Computed values

crystal, symmetry, case, method, remark, result
4H-SiC(0001) surface with each topmost Si atom terminated by one OH group, -, "band of the O-H stretch of weakly hydrogen-bonded OH bonded to Hf and Si (one mode per cell) at the reacting site after the step O-H* + HfCl4 → O-HfCl3* + HCl, 1.0 nm² cell", r2SCAN+rVV10, not checked against measurements; an idealized termination; the product may have lower forms, I_IR per cell (E ⊥ surface) 2.1 km/mol
amorphous Al₂O₃/amorphous In₃GaZn₂O₈ heterostructure, -, "O vacancy (charge 0; 0.4 Å into the amorphous Al2O3 from the interface; nearest its centre are Zn at 1.7 Å, Al at 1.8 Å and Zn at 1.8 Å) in a stack", PBEsol on HSE06 geometries, atoms' shifts narrowly missed their lab check; one small model of the interface, "initial-state shift in the 1s binding energy of one oxygen atom caused by the defect centered 2.8 Å away 0.15 eV; defect-induced initial-state O 1s binding-energy shift for one atom 2.9 Å from the defect center (lower-valued of 2 site types at that distance) 0.23 eV; defect-induced ΔE_B(O 1s) (initial state, one atom 2.9 Å from the defect center, higher of 2 distinct values there) 0.44 eV; defect-induced O 1s core-level binding energy shift (initial-state approximation, single atom at 3.0 Å from the defect centre, 3rd highest in value of 3 groups there) 0.02 eV; defect-induced O 1s XPS binding energy shift in the initial-state approximation for an atom located 3.0 Å from the center of the defect, ranked 2nd of the 3 types there in descending order of value 0.12 eV; initial-state O 1s BE shift due to the defect for the atom with the highest of 3 distinct values 3.0 Å from its center 0.18 eV"
hexagonal GaN, -, "(Ca_Ga–Beᵢ) defect complex, charge +1, atom: Be with 3 N at 1.59 to 1.67 Å and 5 Ga at 2.21 to 2.53 Å, part of the defect", r2SCAN ΔSCF, "such values missed their lab check, which had only other elements; functionals differ on Be's initial-state shifts", "Be 1s BE shift due to initial-state effects, relative to the Be-on-Ga defect at q = -1 1.82 eV; final-state contribution to the Be 1s core-level shift relative to Be on the Ga site in charge state -1 0.05 eV"
gas-phase dissociative ionization e⁻ + BMe3(OMe2) → BMe2(OMe2)⁺ + CH3 + 2 e⁻, -, -, B2GP-PLYP-D3(BJ)//ωB97X-D3(BJ), not checked against measurements, reaction threshold energy from thermochemistry at 0 K 8.25 eV
Si(100)-2×1 fully covered by Br-Si-Si-Br dimers, -, "one impact of a neutral 25 eV Xe atom, incident along the normal, aimed at a point 0.1 Å from the highest Si atom, on a line that passes 0.77 Å from Br 2.1 Å above the top and 0.10 Å from Si at the top, slab at 0 K, depths below the host's highest atom, negative above it", r2SCAN molecular dynamics, "one trajectory, not a mean", potential energy change at 66.7 fs 3.80 eV; potential energy change at 94.6 fs 6.18 eV; potential energy change at 219.3 fs 14.86 eV; potential energy change at 345.3 fs 13.96 eV; potential energy change at 513.3 fs 11.73 eV; potential energy change at 633.3 fs 9.84 eV
inward S diffusion at stepped Ir(211), -, "1.4 S atoms/nm², from its most stable site on the surface to that up to 2.15 Å deep", RPBE + harmonic transition-state theory on rescaled rev-vdW-DF2 geometries and vibrations, not checked against measurements; the saddle leads to a state with a displaced host atom, log10 k (k in s⁻¹) at 200 °C -31.2; log10 k (k in s⁻¹) at 300 °C -23.5; log10 k (k in s⁻¹) at 400 °C -18.1
anatase TiO2 with 1 B for Ti and 1 F for O in 16 formula units, -, "lowest arrangement found, stress-free, space group P1", r2SCAN+rVV10, not checked against measurements, mean bond distance around Ti 1.940 Å; shortest Ti–ligand distance 1.797 Å; effective co-ordination number of titanium 5.8; max. Ti displacement from ideal site 0.15 Å; mean bond distance around B 1.379 Å; shortest B–ligand distance 1.366 Å
trigonal Cu₂Al₃, P3̄m1, "isolated 0.43 nm thick (101̄0) slab, 4 atomic layers, both faces Al-terminated, 300 K, current along [1-210]", DFT (r2SCAN), not checked against measurements, ballistic Landauer conductance per unit width at μ − E_F = -0.2 eV 6.82 G₀/nm; ballistic Landauer conductance per unit width at μ − E_F = -0.1 eV 6.85 G₀/nm; ballistic Landauer conductance per unit width at μ − E_F = +0.1 eV 6.52 G₀/nm; ballistic Landauer conductance per unit width at μ − E_F = +0.2 eV 5.56 G₀/nm
amorphous indium gallium zinc oxide with an atomic ratio of In:Ga:Zn = 2:3:1, -, "O atom (bonded to 3 Ga; 3.62 Å from the defect) at an O vacancy holding one H (charge -1; as H on metal; the missing O was bonded to 2 In and 2 Ga; nearest metals Ga at 1.8 Å, In at 2.4 Å, Ga at 2.5 Å, In at 3.1 Å and In at 3.3 Å)", DFT (r2SCAN), "not checked against measurements; a learned potential made the glass; it may ionize in a larger cell; metals trap two of the electrons, and in HSE06 such forms are almost never as stable as charge +1; without the cell's charged background, about 0.2 eV higher per unit of positive charge; with the core hole its sign may differ", O 1s XPS binding energy shift (initial-state approximation) referenced to the mean of all O sites in the defect-free film 0.35 eV; initial-state oxygen 1s core-electron binding energy minus that of the same atom without the defect -0.32 eV
amorphous ternary oxide containing indium and zinc in a mole ratio of 1 to 2, -, "In atom (bonded to 5 O; to 6 O without the defect; 2.57 Å from the defect) at an O vacancy (charge +2; the missing O was bonded to 1 In and 3 Zn; nearest metals Zn at 2.1 Å, Zn at 2.3 Å, In at 2.6 Å, Zn at 2.9 Å and Zn at 2.9 Å)", LAK on r2SCAN geometries, "such values missed their lab check, which had only other elements; a learned potential made the glass", ¹¹⁵In quadrupolar coupling constant C_Q -169 MHz
the gas-phase protolysis Nb(CH3O)Cl4 + CH3OH → Nb(CH3O)2Cl3 + HCl, -, -, PW6B95-D3(BJ)//ωB97X-D3(BJ), the same calculation in ωB97M-V missed its lab check on transition metals' reaction enthalpies, ΔH_rxn at 298 K -26.1 kJ mol⁻¹
alpha-Al₂O₃, -, "(Y_Al–v_Al) defect complex, in its lowest form at each charge", hybrid DFT (HSE06), not checked against measurements, "ΔE_form at ε_vol = -1.5% (hydrostatic), q = -1, E_F at VBM 383 meV; ΔE_form at ε_vol = +1.5% (hydrostatic), q = -1, E_F at VBM -397 meV; formation enthalpy change of the defect in charge state -1 with -2% equibiaxial strain in the (001) plane, Fermi energy at the valence-band edge 400 meV; formation enthalpy change of the defect in charge state -1 with +2% equibiaxial strain in the (001) plane, Fermi energy at the valence-band edge -793 meV; strain-induced shift in formation energy for the lowest-energy defect orientation, uniaxial stress along [100], -1% strain, q = -1, E_F = E_VBM -15 meV; strain-induced shift in formation energy for the lowest-energy defect orientation, uniaxial stress along [100], +1% strain, q = -1, E_F = E_VBM -217 meV"
t-Hf₀.₅Zr₀.₅O₂:La (P42/nmc) with 12.5% La on the cation sublattice and 3.12% charge-compensating V_O on the O sublattice, -, "clamped to the polar phase's (111) plane at -2% biaxial strain, in its own lowest orientation, one quasi-random Hf14Zr14La4O62 cell", DFT (PBEsol), "the same calculation in r2SCAN+rVV10 missed its lab check; the tetragonal cell is distorted, and is tetragonal only on average", energy relative to the antipolar Pbca film -38.6 meV per formula unit
β-Si₃N₄(0001) terminated with 6.0 OH nm⁻² and 6.0 NH nm⁻², -, "ordered monolayer of the silanetriol C11H24O3Si (O-H* + R-Si(OH)3 → O-Si(OH)2R* + H2O, R = undec-10-enyl), 2 molecules per nm², 1 per cell", rev-vdW-DF2, the silanes aren't cross-linked, number of gauche defects in the tails 0 per cell; average number of bonds to the surface 1 per molecule; adsorbate silicon to surface oxygen bond length 1.69 Å
2H-AlN, -, "Os_Al, net spin 1 μB at charge 0 and 2 μB at charge -1", HISS, this method missed its lab check, (−/0) acceptor level above the valence band 4.29 eV; (−/0) acceptor level below the conduction band 2.32 eV
pre-reactive complex for the protonolysis reaction Al(OH)₂F + H₂O → Al(OH)₃ + HF in the gas phase, -, singlet, ωB97X-D3(BJ), -, molar entropy at 298 K and 1 bar referenced to the isolated reactants -135.1 J/(mol K); sum of Hirshfeld charges on the atoms of the first reactant -0.29 e